Computed values

r2SCAN+SOC predicts that silver incorporated on the gold sublattice in L10 AuCu (1 in 16) has a substitutional energy of 0.27 eV.
HSE predicts that hafnium incorporated on the yttrium sublattice in YNi₂Zn₃ intermetallic (space group #191) (1 in 6) has a substitutional energy of 0.83 eV.
GGA-PBEsol gives zinc incorporated on the tin sublattice in A15 niobium-tin (space group #223) (1 in 8) a substitutional energy of 1.21 eV.
r2SCAN+rVV10 gives Zn substituting for Fe in Sr2FeNbO6 (space group Fm-3m) (1 in 4) (remark: not the ground state) a substitutional energy of 1.34 eV.
GGA-PBEsol predicts that indium incorporated on the yttrium sublattice in fergusonite yttrium niobate (space group #15) (1 in 4) has a substitutional energy of 6.15 eV.
PET-MAD-S 1.6 (machine-learned potential) gives zinc incorporated on the platinum sublattice in Mg₄IrPtAl₂ intermetallic (space group #187) (1 in 4) a substitutional energy of 2.55 eV.
PET-OMat-S (machine-learned potential) predicts that platinum incorporated on the palladium sublattice in Heusler TiPd₂Sn (1 in 16) has a substitutional energy of -0.13 eV.
MACE-MPA-0 (machine-learned potential) predicts that germanium incorporated on the tin sublattice in Mo3 S6 Se2 Sn1 (space group #156) (1 in 4) (remark: doubtful: it includes the strain energy of another functional's geometry) has a substitutional energy of 0.12 eV.
HSE gives Al substituting for Hg in Hg2Zn5Se7 (space group Imm2) (1 in 4) (remark: doubtful: it includes the strain energy of another functional's geometry) a substitutional energy of -0.16 eV.
r²SCAN predicts that chlorine incorporated on the fluorine sublattice (4-fold site) in sodium scandium silver fluoride Na₂ScAgF₆ (space group #146) (1 in 24) has a substitutional energy of 2.27 eV.
HSE gives thallium incorporated on the indium sublattice (site 2 of 2) in ordered Y₃In₀.₇₅Al₀.₂₅ (space group #123) (1 in 6) (remark: doubtful: it includes the strain energy of another functional's geometry) a substitutional energy of 0.34 eV.
r²SCAN gives aluminum incorporated on the germanium sublattice (site 3 of 3) in lithium cobalt germanide LiCo₆Ge₆ (space group #162) (1 in 18) a substitutional energy of -0.11 eV.
MACE-MPA-0 (machine-learned potential) predicts that vanadium incorporated on the tantalum sublattice in tantalum tungsten germanide TaWGe (space group #157) (1 in 9) has a substitutional energy of 0.41 eV.
r2SCAN+D3(BJ)-ATM gives bismuth incorporated on the tin sublattice (site 1 of 2) in zirconium tin sulfide ZrSnS₄ (space group #1) (1 in 4) a substitutional energy of 1.09 eV.
r²SCAN gives Ti substituting for V in Mg2VO4 (space group Fd-3m) (1 in 4) a substitutional energy of -2.42 eV.
GGA-PBEsol gives phosphorus incorporated on the nitrogen sublattice (next to 2 Fe) in calcium iron nitride Ca₂FeN₂ (space group #12) (1 in 12) (remark: not the ground state) a substitutional energy of 0.78 eV.
HSE gives zirconium incorporated on the scandium sublattice in scandium titanium boride Sc₂TiB₆ (space group #162) (1 in 12) a substitutional energy of -0.59 eV.
HSE gives cobalt incorporated on the nickel sublattice in nickel rhodium sulfide NiRh₂S₄ (space group #141) (1 in 4) a substitutional energy of 0.64 eV.
vdW-DF-C09 predicts that tin incorporated on the manganese sublattice (4-fold site) in cubic quadruple perovskite LaMn₇O₁₂ (1 in 14) (remark: doubtful: it includes the strain energy of another functional's geometry) has a substitutional energy of 1.77 eV.
r2SCAN+rVV10 predicts that titanium incorporated on the indium sublattice in lithium indium aluminum selenide Li₂InAlSe₄ (space group #121) (1 in 4) has a substitutional energy of -0.69 eV.
GGA-PBEsol gives phosphorus incorporated on the nitrogen sublattice in B2 Ir2 La1 N1 (space group #139) (1 in 5) a substitutional energy of 2.12 eV.
HSE predicts that Bi substituting for Ti in NiCr2TiO6 (space group R3) (1 in 4) has a substitutional energy of 8.21 eV.
vdW-DF2 gives copper incorporated on the manganese sublattice in F2 Mn1 Sr2 Te2 (space group #115) (1 in 4) (remark: doubtful: it includes the strain energy of another functional's geometry) a substitutional energy of 1.04 eV.
SCAN+rVV10 predicts that antimony incorporated on the tellurium sublattice (site 3 of 4) in Cd5 S2 Te4 Zn1 (space group #1) (1 in 8) (remark: doubtful: it includes the strain energy of another functional's geometry) has a substitutional energy of 1.51 eV.
r2SCAN+D3(BJ) gives antimony incorporated on the tellurium sublattice (next to 3 Ta) in Se6 Ta1 Te2 W3 (space group #156) (1 in 6) a substitutional energy of 0.81 eV.
GGA-PBEsol gives iron incorporated on the cobalt sublattice in CoV intermetallic (space group #221) (1 in 16) a substitutional energy of -0.17 eV.
HSE gives Si substituting for P in Ag2CuPSe4 (space group I-4) (1 in 5) (remark: doubtful: it includes the strain energy of another functional's geometry) a substitutional energy of -0.54 eV.
r²SCAN predicts that germanium incorporated on the indium sublattice (6-fold site) in inverse spinel magnesium indium oxide (space group #74) (1 in 8) has a substitutional energy of 0.91 eV.
vdW-DF predicts that phosphorus incorporated on the nitrogen sublattice (4-fold site) in hafnium nitride Hf₄N₅ (space group #87) (1 in 20) (remark: doubtful: it includes the strain energy of another functional's geometry) has a substitutional energy of 2.65 eV.
rev-vdW-DF2 gives cadmium incorporated on the indium sublattice in Hf₂Pd₃In intermetallic (space group #164) (1 in 6) (remark: doubtful: it includes the strain energy of another functional's geometry) a substitutional energy of 0.28 eV.
PET-OMAD-S (machine-learned potential) predicts that cadmium incorporated on the zinc sublattice in Mo₃Zn intermetallic (space group #223) (1 in 8) has a substitutional energy of 1.24 eV.
r²SCAN predicts that mercury incorporated on the gold sublattice in Hf₄Pt₃Au intermetallic (space group #6) (1 in 4) has a substitutional energy of 1.16 eV.